When ZnNiSb₂ in P3̄m1, No. 164 is calculated with AM05, the mean atomic volume is 19 Å^3/atom.